First-principles data

trigonal Sr5Bi2Te2S6 (space group P-3m1, trigonal), (0001) surface, Te-terminated, with Bi beneath, from the bulk band edges | r²SCAN+rVV10 | valence band maximum below the vacuum level 5.43 eV
double perovskite Ca2MgWO6, fluorine replacing oxygen (F_O), 4e Wyckoff site, (x, y, z) = (0.26, 0.72, 0.45) | r²SCAN with HSE06 band edges (remark: further charges may be stable) | zero-phonon energy for hole capture at a centre of charge 0 3.79 eV | Franck-Condon shift dFC for capture of a hole by a center of charge 0 1.09 eV | mean energy of the phonons coupled to hole capture by a centre of charge 0 78 meV | lower bound on the Huang–Rhys factor S for hole capture in charge state 0 14.1 | classical activation barrier to radiationless hole capture at a centre of charge 0 1.67 eV | luminescence band maximum for radiative capture of a hole by the defect with charge 0 2.70 eV
monoclinic Ta2V2C3 (space group C2/m, monoclinic) | r2SCAN | calculated bandgap 0.00 eV
α-LaB3O6 | r2SCAN | E_form -2.98 eV/atom
monoclinic Sr2Co2O5 (space group Cc, monoclinic), (010) surface, terminated by 2 O, with O beneath | r2SCAN | surface energy σ 0.85 J m-2
rhombohedral BaSnF6 (space group R-3, rhombohedral), interstitial tin (Sn_i) | HSE06 (remark: further charges may be stable) | (+2/+4) level relative to the valence band maximum 3.29 eV | (+2/+4) level's depth below the conduction band minimum 4.56 eV | (0/+2) level relative to the valence band maximum 5.24 eV | (0/+2) level's depth below the conduction band minimum 2.61 eV
orthorhombic Ag2SeO4 (space group Fddd, orthorhombic), (111) surface, Ag-terminated, with O beneath | r2SCAN | position of filled surface states above the valence band edge 0.16 eV | average surface stress (fxx + fyy)/2 (positive in tension) 0.5 N/m
hexagonal TmAuIn (space group P-62m, hexagonal), (10-10) surface, TmAuIn-terminated, with In beneath | r2SCAN | WF 4.08 eV
tetragonal NiIr (space group I4_1/amd, tetragonal), (112) surface, NiIr-terminated, with NiIr beneath | r2SCAN | WF 5.32 eV
tetragonal Sr3Hg2 (space group P4/mbm, tetragonal), (310) surface, Hg-terminated, with Sr beneath | r2SCAN | surface energy σ 0.49 J m-2
rhombohedral Te4O9 (space group R-3, rhombohedral), nitrogen replacing oxygen (N_O), 18f position, fractional coordinates 0.03, 0.77, 0.55, with the compound's decomposition products as reservoirs | r²SCAN+rVV10 with HSE06 band edges (remark: further charges may be stable) | midgap formation energy 4.39 eV
Ba2HfO4 (space group I4/mmm), K on Ba's site | r²SCAN with HSE06 band edges | no. of unpaired electrons for defect charge +1 0.00 | no. of unpaired electrons for defect charge 0 1 | no. of unpaired electrons for defect charge -1 0.00